Formula & Symmetry & Case & Functional & Lattice thermal conductivity along c at 300 K by the Boltzmann equation in r2SCAN [W/(m K)] \\
\hline
tetragonal mercury cadmium sulfide HgCdS$_2$ & #115 & temperature: 300 & r2SCAN+rVV10 & 0.70 \\